Q: What does r²SCAN+rVV10 give for the etch step (*O)3SnF + HF(g) → (*O)2SnF2···*OH (HF adding across the Sn-O back bond; Sn in place of the reacting Si atom) on low-cristobalite SiO<sub>2</sub>(101) carrying 4.9 single silanol (≡Si–OH) sites per nm² (1.63 nm² slab model) (remark: charges from the smooth valence density)?
A: The sum of the Bader charges of the atoms from the gas phase at the TS is -0.03 e and the combined Bader charge of the atoms originally in the gas phase, with the products still adsorbed is 0.00 e.

Task: estimate the r²SCAN+rVV10 result for the etch step (*N)2(*NH)Si(OH) + H2O(g) → (*N)2Si(OH)2···*NH2 (H2O adding across the Si-N back bond (to *NH)) on β-Si<sub>3</sub>N<sub>4</sub>(0001) with a mixed termination of 6.0 OH nm⁻² and 6.0 NH nm⁻² (1.50 nm² slab model) (remark: the surface is metastable, as it has a lower form; charges from the smooth valence density).
Answer: sum of the Bader charges of the atoms from the gas phase at the TS -0.19 e and combined Bader charge of the atoms originally in the gas phase, with the products still adsorbed -0.32 e